## Ca6HfO8 [Fm-3m]
DFT-HSE06 results
computed E_g^dir: 5.85 eV
ρ_calc: 4.19 g/cm³
decomposition energy ΔE_d (compound minus competing phases): 3 meV atom⁻¹